With PBEsol, we obtain for substitutional O on the N site (site 2 of 3) in HfZr₄N₅ in C2/m (1 out of 15) a substitution energy of -1.3 eV. Calculations on the (112̄0) facet of SrZrBi₂ in R3̄m (4.3 Å thick film) with optB88-vdW (remark: doubtful: it includes the strain energy of another functional's geometry) yield a surface energy of 0.7 J/m2.